compound & symmetry & method & result \\
\hline
La$_5$Sn$_{13}$ intermetallic & Immm & r2SCAN & ΔE$_f$ -0.61 eV/atom \\
Sr$_3$P$_3$N$_7$ & P2/c & HSE06 & calculated minimum direct band gap 4.66 eV; calculated SOC-corrected band gap 4.54 eV \\
calcium platinum gallium silicide (Ca$_2$Pt$_4$GaSi$_3$) & P-4m2 & r2SCAN & per-atom electron population of the occupied Si(3p) states 3.0; DOS-weighted average of E − E$_F$ over occupied Si 3p states -4.06 eV \\
Cr$_{13}$Mn$_3$ intermetallic & Amm2 & r2SCAN & per-atom electron population of the occupied Cr(3d) states 5.0; DOS-weighted average of E − E$_F$ over occupied Cr 3d states -2.78 eV; per-atom electron population of the occupied Mn(3d) states 5.6; DOS-weighted average of E − E$_F$ over occupied Mn 3d states -3.58 eV \\
Pd$_3$NiTiZr$_2$As$_4$ & Pm & r2SCAN & mean net atomic charge of Zr from Bader analysis 1.69 e; mean net atomic charge of Ti from Bader analysis 1.44 e; mean net atomic charge of Ni from Bader analysis -0.14 e; mean net atomic charge of Pd from Bader analysis -0.45 e; mean net atomic charge of As from Bader analysis -0.83 e \\
barium nickel phosphide (BaNi$_2$P$_2$) & Fddd & r2SCAN & imaginary part of the dielectric constant due to interband transitions at 3 eV 7.0; imaginary part of the dielectric constant due to interband transitions at 5 eV 7.5 \\
thallium nickel rhodium fluoride (Tl$_2$NiRh$_3$F$_{12}$) & R-3m & r2SCAN & average spin moment per Ni atom including induced moments 1 μB \\
PaHoN$_2$Se & I4mm & r2SCAN & electric field gradient (EFG) V$_{zz}$ at protactinium nuclei 51.9 ×10²¹ V/m²; (V$_{xx}$ − V$_{yy}$)/V$_{zz}$ at the Pa site 0.00; electric field gradient (EFG) V$_{zz}$ at nitrogen nuclei 1.19 ×10²¹ V/m²; (V$_{xx}$ − V$_{yy}$)/V$_{zz}$ at the N site 0.61; magnitude of the N quadrupole coupling constant 0.587 MHz; highest pure quadrupole resonance frequency of nitrogen 0.530 MHz \\